PET-OMat-S (machine-learned potential) predicts that tetragonal Li4N4PbSr3 (space group I-42m) (remark: doubtful: the cell and its end members may not have kept one structure) has an alloy formation enthalpy from the P42/mmc parent compounds LiSrN and LiPbN of -23.00 meV atom⁻¹.